the study of doping limits (r²SCAN, against HSE06's band edges) predicts that Cu2HgGeTe2S2 [Fmm2, No. 42] has a n-type doping limit below the conduction-band bottom of 0.07 eV, a p-type doping limit above the valence-band top of -0.11 eV and a lower doping limit of -0.11 eV.

the study of doping limits (r²SCAN+rVV10, against HSE06's band edges) gives InSbSe3 [Pnma] a n-type doping limit below the conduction-band bottom of 0.07 eV.

the study of doping limits (r²SCAN, against HSE06's band edges) predicts that Ga2SiS [I-42d, No. 122] has a n-type doping limit below the conduction-band bottom of 0.57 eV and a p-type doping limit above the valence-band top of 0.46 eV.

the study of doping limits (r²SCAN, against HSE06's band edges) predicts that the zinc antimonide ZnSb2 [P43212, No. 96] has a n-type doping limit below the conduction-band bottom of -0.12 eV and a p-type doping limit above the valence-band top of -0.19 eV.

the study of doping limits (r²SCAN+rVV10, against HSE06's band edges) gives the scandium carbide Sc4C3 [I-43d, No. 220] a n-type doping limit below the conduction-band bottom of -0.33 eV and a p-type doping limit above the valence-band top of -0.50 eV.

the study of doping limits (r²SCAN+rVV10, against HSE06's band edges) predicts that Cu2SiTe3 [Cc] has a n-type doping limit below the conduction-band bottom of 0.632 eV and a p-type doping limit above the valence-band top of -0.72 eV.

the study of doping limits (r²SCAN, against HSE06's band edges) gives Tl2Au2P2Se6 [C2/m, No. 12] a n-type doping limit below the conduction-band bottom of 0.782 eV.

the study of doping limits (r²SCAN, against HSE06's band edges) gives BaLaCuSe3 [Pnma] a n-type doping limit below the conduction-band bottom of 0.38 eV and a p-type doping limit above the valence-band top of 0.00 eV.

the study of doping limits (r²SCAN+rVV10, against HSE06's band edges) gives 1T-hafnium disulfide [P-3m1, No. 164] a n-type doping limit below the conduction-band bottom of -0.91 eV.

the study of doping limits (r²SCAN+rVV10, against HSE06's band edges) predicts that beta-gallium oxide [C2/m, No. 12] has a n-type doping limit below the conduction-band bottom of -0.96 eV.

the study of doping limits (r²SCAN+rVV10, against HSE06's band edges) gives the neodymium samarium telluride NdSmTe3 [Pnma, No. 62] a n-type doping limit below the conduction-band bottom of -1.34 eV, a p-type doping limit above the valence-band top of -0.50 eV and a higher doping limit of -0.50 eV.

the study of doping limits (r²SCAN, against HSE06's band edges) gives Cu2CdSnSe3S [Cm, No. 8] a n-type doping limit below the conduction-band bottom of 0.05 eV and a p-type doping limit above the valence-band top of 0.13 eV.

the study of doping limits (r²SCAN+rVV10, against HSE06's band edges) predicts that the bismuth scandium oxide BiScO4 [P2/c, No. 13] has a n-type doping limit below the conduction-band bottom of 0.07 eV and a p-type doping limit above the valence-band top of 1.60 eV.

the study of doping limits (r²SCAN, against HSE06's band edges) gives ZrSi2O6 [C2/c, No. 15] a n-type doping limit below the conduction-band bottom of 0.12 eV, a p-type doping limit above the valence-band top of 1.22 eV and a lower doping limit of 0.12 eV.

the study of doping limits (r²SCAN, against HSE06's band edges) predicts that Li8TaNb7O24 [R3] has a n-type doping limit below the conduction-band bottom of 0.49 eV and a p-type doping limit above the valence-band top of 2.21 eV.

the study of doping limits (r²SCAN+rVV10, against HSE06's band edges) gives Al4(P2S6)3 [C2] a n-type doping limit below the conduction-band bottom of 1.09 eV, a p-type doping limit above the valence-band top of 0.48 eV and a lower doping limit of 0.48 eV.

the study of doping limits (r²SCAN, against HSE06's band edges) predicts that CdZnSi2Sb4 [I-4, No. 82] has a n-type doping limit below the conduction-band bottom of 0.45 eV, a p-type doping limit above the valence-band top of 0.00 eV and a lower doping limit of 0.00 eV.

the study of doping limits (r²SCAN, against HSE06's band edges) gives AgCu2SbS4 [I-42m] a n-type doping limit below the conduction-band bottom of 0.03 eV, a p-type doping limit above the valence-band top of -0.73 eV and a lower doping limit of -0.73 eV.

the study of doping limits (r²SCAN+rVV10, against HSE06's band edges) gives the copper zinc indium selenide CuZn2InSe4 [I-42m, No. 121] a n-type doping limit below the conduction-band bottom of 0.28 eV, a p-type doping limit above the valence-band top of 0.26 eV and a lower doping limit of 0.26 eV.

the study of doping limits (r²SCAN, against HSE06's band edges) predicts that the silver zinc indium telluride AgZn2InTe4 [I-42m, No. 121] has a n-type doping limit below the conduction-band bottom of 0.39 eV and a p-type doping limit above the valence-band top of 0.22 eV.

the study of doping limits (r²SCAN+rVV10, against HSE06's band edges) gives rhombohedral antimony selenide a n-type doping limit below the conduction-band bottom of 0.06 eV, a p-type doping limit above the valence-band top of -0.47 eV and a lower doping limit of -0.47 eV.

the study of doping limits (r²SCAN, against HSE06's band edges) gives the cesium telluride Cs2Te3 [Cmc21, No. 36] a n-type doping limit below the conduction-band bottom of -0.35 eV.

the study of doping limits (r²SCAN, against HSE06's band edges) predicts that the strontium calcium oxide Sr5CaO6 [C2/m, No. 12] has a n-type doping limit below the conduction-band bottom of -0.20 eV and a p-type doping limit above the valence-band top of 0.20 eV.

the study of doping limits (r²SCAN+rVV10, against HSE06's band edges) predicts that the strontium indium phosphide SrIn2P2 [P63/mmc, No. 194] has a n-type doping limit below the conduction-band bottom of -0.156 eV and a p-type doping limit above the valence-band top of -1.14 eV.